Simulation summary

formula, symmetry, method, calculated E_gap [eV]
Ti2GaSi3, Amm2, r2SCAN meta-GGA, 0.0
GdPd₂In, #225, HISS, 0.0
NiPdGe, #189, rSCAN, 0.0
FeTa₂S₆, #12, r2SCAN meta-GGA, 0.0